α-Al2O3, Fe substituting for Al (FeAl), charge -2, spin 3/2, about C3 symmetry, nucleus: Al with 6 O at 1.83 to 1.99 Å, 3.38 Å from the atom with the most spin, mean of 3 alike; hybrid DFT (HSE06); quadrupole coupling eQVzz/h of ²⁷Al: -7.23 MHz; field-gradient asymmetry η: 0.17; net spin on the atom (in its Voronoi cell): 0.001 electrons
wurtzite AlN in P63mc, Al on N's site, charge -1, spin 1/2, about Cs symmetry, nucleus: Al with 3 N at 1.87 to 1.91 Å and 1 Al at 2.27 Å, 2.27 Å from the atom with the most spin, mean of 2 alike; PBEsol on HSE06 geometries; quadrupole coupling eQVzz/h of ²⁷Al: 2.66 MHz; net spin on the atom (in its Voronoi cell): 0.144 electrons